Calculations on PbSnS3 (Cmcm) with r²SCAN yield an electron effective mass m* of 0.64 m_0. With GGA-PBEsol, we obtain for Mg2CdZn2Se5 (I-4m2) (+3.6% axial strain along [100] at fixed cross-section) an electron effective mass m* of 0.12 m_0. With r²SCAN, we obtain for Al2SiO5 (Cmcm) (on the lattice of Al2TiO5) an electron effective mass m* of 0.38 m_0. With OFR2, we obtain for MgYNO (Pca21) an electron effective mass m* of 0.27 m_0. Calculations on CuCd2AlTe4 (I-42m) with GGA-PBEsol yield an electron effective mass m* of 0.08 m_0. Calculations on C4H8N10O8 (P-1) (biaxially strained by +1.6% in the (010) plane) with LDA (remark: doubtful) yield an electron effective mass m* of 4.49 m_0. Calculations on Cs3RhCl6 (R-3) with optB88-vdW yield an electron effective mass m* of 1.21 m_0. With GGA-PBEsol, we obtain for CsAg2AuS2 (C2/c) (remark: doubtful) an electron effective mass m* of 0.43 m_0. Calculations on PbGe7SeTe7 (Cm) (-4.5% uniaxial strain parallel to [100]) with r²SCAN yield an electron effective mass m* of 0.23 m_0. With GLLB-SC, we obtain for Cd2HgZnS4 (Cm) an electron effective mass m* of 0.14 m_0. Calculations on C16H10ZnN4O2 (P-1) (under 1 GPa pressure) with r²SCAN+D3(BJ) (remark: doubtful) yield an electron effective mass m* of 7.03 m_0. With mBEEF, we obtain for Mg6SSeTe4 (P3m1) (+2.25% [0001]/[11-20] shear strain) an electron effective mass m* of 0.32 m_0.